S substituting for Cu at the Σ5 (310)[001] symmetric tilt grain boundary in θ-CuAl₂ (most favorable segregation site, 1 solute per 0.91 nm²) was studied in DFT (r2SCAN), where its distance from the S solute to the nearest Al atom equals 2.33 angstrom, its distance from the S solute to the nearest Cu atom equals 2.33 angstrom, its atoms-in-molecules (AIM) charge of the S solute atom equals -1.82 e and its site volume of the S solute from Voronoi tessellation equals 14.7 Å³.